Computed values

DFT-PBEsol run on Ca2ZnN2 (calcium zinc nitride) in I4/mmm, no. 139, biaxial ε∥ = +0.8%, (001) plane finished: average electron effective mass = 1.26 mₑ
DFT (LDA) run on scandium mononitride (ScN) in P63/mmc, no. 194, applied [0001]–[1-100] shear of +3.38% (remark: doubtful: the gap is so narrow that the bands may be inverted) finished: average electron effective mass = 0.31 mₑ
DFT (r2SCAN) run on HfGeTiO6 in Imm2 finished: average electron effective mass = 0.68 mₑ
DFT-PBEsol run on Cu2S in P43212, -0.5% uniaxial strain along [110] finished: average electron effective mass = 0.29 mₑ
DFT-PBEsol run on Ba2SnS4 (barium tin sulfide) in Ama2, no. 40 finished: average electron effective mass = 0.45 mₑ
DFT (LDA) run on Be5ZnO6 in Cm finished: average electron effective mass = 0.57 mₑ
LDA+U run on CuBiBr2I2 in P2/m, no. 10, under 6 GPa pressure finished: average electron effective mass = 0.32 mₑ
RPBE run on strontium orthoplumbate (Sr2PbO4) in Pbam, no. 55 finished: average electron effective mass = 0.39 mₑ
DFT-PBEsol run on K5AuAs2 in P63/mmc, +0.8% biaxial strain in the (10-10) plane finished: average electron effective mass = 0.23 mₑ
DFT-PBEsol run on Pb5S2Se2Te in R-3m, no. 166 (remark: doubtful: the gap is so narrow that the bands may be inverted) finished: average electron effective mass = 0.11 mₑ
rSCAN run on InAlO3 (indium aluminum oxide) in P63/mmc, no. 194, under 3 GPa pressure finished: average electron effective mass = 0.30 mₑ
revPBE run on Ba3ZrHf2O9 (barium zirconium hafnium oxide) in P4/mmm, no. 123, +3% strain applied along the [001] axis finished: average electron effective mass = 0.49 mₑ
DFT-PBE run on Pb2TiSnO6 (lead titanium tin oxide) in Pmm2, no. 25, at the lattice parameters of Pb2ZrSnO6 finished: average electron effective mass = 0.46 mₑ
mBJ run on MgCdHgSe3 (magnesium cadmium mercury selenide) in P3m1, no. 156, biaxial ε∥ = -1.6%, (11-20) plane finished: average electron effective mass = 0.15 mₑ
PBE+D3 run on CdZnTe2 (cadmium zinc telluride) in R3m, no. 160, biaxial ε∥ = -2.4%, (0001) plane finished: average electron effective mass = 0.07 mₑ
DFT-PBEsol run on Sc2GeSiO7 in C2/m, no. 12, C2/m configuration, 100% heteroatomic pairs finished: average electron effective mass = 2.01 mₑ